Simulation summary

When the scandium nickel fluoride ScNiF₅ (space group C2/c) is calculated with r2SCAN+rVV10 (remark: not the ground state), the maximum spin magnetic moment on a single atom is 1.764 Bohr magnetons.